DFT results

* B2H8KRb (R-3m, No. 166): DFT (r2SCAN) per-axis rms displacement of Rb atoms from equilibrium at 0 K 0.057 Å, per-axis rms displacement of K atoms from equilibrium at 0 K 0.068 Å, per-axis rms displacement of B atoms from equilibrium at 0 K 0.085 Å, per-axis rms displacement of H atoms from equilibrium at 0 K 0.161 Å